Computed values

Task: estimate the LC-ωPBE-D3(BJ)/SMD//B3LYP-D4 result for Si-Si bond cleavage by aqueous HF2⁻ in the Si(OSiH3)2(SiH3)-SiH3 cluster model of silicon beneath its native oxide (3 additional explicit water molecules, 1 M etchant, associative mechanism) (remark: this method missed its lab check; B3LYP-D4 and ωB97M-V disagree, so the saddle may be misplaced).
Answer: free energy of activation ΔG_act (25 °C, max. rise from reactants or any prior minimum) 78.7 kJ mol⁻¹ and log10 k (Eyring, per bond, k in s⁻¹, 25 °C, 1 M etchant) -1.0

Q: What does ωB97M-V/C-PCM//B3LYP-D4 give for the aqueous cleavage of the Ge-Ge bond of Ge(GeH3)(OH)2-GeH3 (a cluster model of germanium) by HF with HCl (3 further explicit waters, etchant at 1 mol/L, its parts already together, associative path) (remark: this method missed its lab check; ωB97M-V's barriers for Ge and SiGe are far above those from measured etch rates)?
A: The free energy of activation ΔG_act (25 °C, max. rise from reactants or any prior minimum) is 152.6 kJ mol⁻¹ and the log₁₀(k_TST/s⁻¹) per bond (25 °C, [preassociated etchant] = 1 M) is -13.9.

Q: What does LC-ωPBE-D3(BJ)/SMD//B3LYP-D4 give for the oxidation of the Si–H bond in the silicon cluster model Si(SiH3)3–H by aqueous H2O2 (3 additional explicit water molecules, 1 M etchant, stepwise oxidation) (remark: this method missed its lab check)?
A: The free energy of activation ΔG_act (25 °C, max. rise from reactants or any prior minimum) is 173.3 kJ mol⁻¹ and the log10 k (Eyring, per bond, k in s⁻¹, 25 °C, 1 M etchant) is -17.6.

Q: What does PBE0-D3(BJ)/SMD//B3LYP-D4 give for the aqueous oxidation of the Ge-Si bond of GeH(SiH3)F-SiH3 (a cluster model of SiGe) by HO2⁻ (3 further explicit waters, etchant at 1 mol/L, multistep oxidation) (remark: this method missed its lab check; ωB97M-V's barriers for Ge and SiGe are far above those from measured etch rates)?
A: The Gibbs energy of activation at 25 °C taken as the largest increase from the reactants or any preceding minimum on or off the reaction path is 36.1 kJ mol⁻¹ and the log10 k (Eyring, per bond, k in s⁻¹, 25 °C, 1 M etchant) is 6.5.

Q: What does r2SCAN-D4/SMD//B3LYP-D4 give for Si–H bond cleavage by water, assisted by aqueous H3PO4, in SiH(SiH3)2-H (a cluster model of Si) (3 additional explicit water molecules, 1 M etchant, direct pathway without adduct formation) (remark: this method missed its lab check)?
A: The free energy of activation ΔG_act (25 °C, max. rise from reactants or any prior minimum) is 115.2 kJ mol⁻¹ and the log10 k (Eyring, per bond, k in s⁻¹, 25 °C, 1 M etchant) is -7.4.

Q: What does ωB97M-V/C-PCM//B3LYP-D4 give for the aqueous oxidation of the Ge-Si bond of GeH-Si at a corner of a ten-atom cage cut from silicon and capped with H, as on a (111) face, with Si elsewhere (a cluster model of SiGe) by H2O2 (3 further explicit waters, etchant at 1 mol/L, multistep oxidation) (remark: this method missed its lab check; ωB97M-V's barriers for Ge and SiGe are far above those from measured etch rates)?
A: The free energy of activation ΔG_act (25 °C, max. rise from reactants or any prior minimum) is 137.3 kJ mol⁻¹ and the log10 k (Eyring, per bond, k in s⁻¹, 25 °C, 1 M etchant) is -11.3.

Q: What does r2SCAN-D4/SMD//B3LYP-D4 give for the aqueous cleavage of the Si-O bond of Si(CH3)2(CH2OC(O)(C(CH3)(=CH2)))-OCH3 by acid hydrolysis with H3O⁺ (3 further explicit waters, etchant at 1 mol/L, associative path) (remark: this method missed its lab check)?
A: The free energy of activation ΔG_act (25 °C, max. rise from reactants or any prior minimum) is 56.8 kJ mol⁻¹ and the log10 k (Eyring, per bond, k in s⁻¹, 25 °C, 1 M etchant) is 2.8.

Q: What does DLPNO-CCSD(T)/CBS//B3LYP-D4 plus ωB97M-V/SMD solvation give for the HF-mediated hydrolysis of the Si–Cl bond on halogen-etched silicon in aqueous media (cluster model: SiH2(SiH3)–Cl) (3 additional explicit water molecules, 1 M etchant, associative mechanism) (remark: this method missed its lab check; rough, as its top isn't a saddle)?
A: The free energy of activation ΔG_act (25 °C, max. rise from reactants or any prior minimum) is 43.6 kJ mol⁻¹ and the log10 k (Eyring, per bond, k in s⁻¹, 25 °C, 1 M etchant) is 5.2.

Task: estimate the LC-ωPBE-D3(BJ)/SMD//B3LYP-D4 result for OH⁻-mediated W–O bond scission in the WO3 model cluster WO2(OH)-OWO2OH in water (2 extra explicit H2O, [etchant] = 1 M, hydrolysis pathway) (remark: this method missed its lab check; the metal has fewer neighbors than in many solids, so may react far more easily than its film; the metal may hold too few waters; ωB97M-V's barriers on metals are below measured ones; forms with a further bridge, which can be much lower, were left out).
Answer: free energy of activation ΔG_act (25 °C, max. rise from reactants or any prior minimum) 15.6 kJ mol⁻¹ and log10 k (Eyring, per bond, k in s⁻¹, 25 °C, 1 M etchant) 10.1

Task: estimate the ωB97M-V/SMD//B3LYP-D4 result for the aqueous cleavage of the Si-O bond of SiF-O at a corner of the cage Si4O6, whose other corners bear H (a cluster model of SiO2) by acid hydrolysis with H3O⁺ (3 additional explicit water molecules, 1 M etchant, associative mechanism) (remark: this method missed its lab check; probably too high, as the hydronium must stay beside the bond).
Answer: free energy of activation ΔG_act (25 °C, max. rise from reactants or any prior minimum) 63.7 kJ mol⁻¹, log10 k (Eyring, per bond, k in s⁻¹, 25 °C, 1 M etchant) 1.6 and base-10 logarithm of the second-order rate constant per bond in L/(mol·s) from the Eyring equation at 25 °C and infinite dilution 1.6

Q: What does ωB97M-V/SMD//B3LYP-D4 give for the hydrolysis of the Si-Si bond in SiH2F-SiH3 (a cluster model of silicon) in aqueous solution (3 additional explicit water molecules, pure water, associative pathway, not the lowest one found) (remark: this method missed its lab check)?
A: The free energy of activation ΔG_act (25 °C, max. rise from reactants or any prior minimum) is 93.1 kJ mol⁻¹.

Task: estimate the LC-ωPBE-D3(BJ)/SMD//B3LYP-D4 result for the aqueous cleavage of the Ge-S bond of Ge(OH)3-SGeH3 (a cluster model of sulfur-passivated germanium) by H2O2 (keeping its O-O bond) (3 additional explicit water molecules, 1 M etchant, associative mechanism) (remark: this method missed its lab check).
Answer: free energy of activation ΔG_act (25 °C, max. rise from reactants or any prior minimum) 104.8 kJ mol⁻¹ and log10 k (Eyring, per bond, k in s⁻¹, 25 °C, 1 M etchant) -5.6

Task: estimate the ωB97M-V/SMD//B3LYP-D4 result for the aqueous oxidation of the Si-H bond of Si(SiH3)3-H (a cluster model of silicon) by H2O2 with NH3 (nonconcerted oxidation, 3 additional explicit H₂O, 1 M preformed etchant complex) (remark: this method missed its lab check; probably too high, as this functional overestimates saddles with a long O-O bond).
Answer: free energy of activation ΔG_act (25 °C, max. rise from reactants or any prior minimum) 128.3 kJ mol⁻¹ and log₁₀(k_TST/s⁻¹) per bond (25 °C, [preassociated etchant] = 1 M) -9.7

Q: What does r2SCAN-D4/SMD//B3LYP-D4 give for NH3-mediated Sn–O bond scission in aqueous Sn(CH3)(OH)2-OSn(OH)2CH3 (a molecular model of a tin-oxo photoresist) (3 additional explicit water molecules, 1 M etchant, pathway in which the metal first binds the incoming group) (remark: this method missed its lab check; the metal has fewer neighbors than in many solids, so may react far more easily than its film; the metal may hold too few waters; ωB97M-V's barriers on metals are below measured ones; forms with a further bridge, which can be much lower, were left out)?
A: The free energy of activation ΔG_act (25 °C, max. rise from reactants or any prior minimum) is 23.6 kJ mol⁻¹ and the log10 k (Eyring, per bond, k in s⁻¹, 25 °C, 1 M etchant) is 8.7.

Q: What does ωB97M-V/C-PCM//B3LYP-D4 give for the aqueous cleavage of the As-O bond of As(OH)2-OAs(OH)2 (a cluster model of the native oxide of a III-V compound of As) by HF (3 further explicit waters, etchant at 1 mol/L, direct path with no adduct) (remark: this method missed its lab check)?
A: The free energy of activation ΔG_act (25 °C, max. rise from reactants or any prior minimum) is 75.6 kJ mol⁻¹ and the log10 k (Eyring, per bond, k in s⁻¹, 25 °C, 1 M etchant) is -0.5.

Q: What does ωB97M-V/C-PCM//B3LYP-D4 give for Si-N bond breaking by H3PO4(aq) in SiCN modeled as a Si(CH3)(NH2)2-NHSiH3 cluster (3 additional explicit water molecules, 1 M etchant, associative mechanism) (remark: this method missed its lab check; probably overstates the barrier, as another protonated group would leave first; ωB97M-V's Si-N barriers are far below those from measured etch rates)?
A: The free energy of activation ΔG_act (25 °C, max. rise from reactants or any prior minimum) is 74.4 kJ mol⁻¹ and the log10 k (Eyring, per bond, k in s⁻¹, 25 °C, 1 M etchant) is -0.2.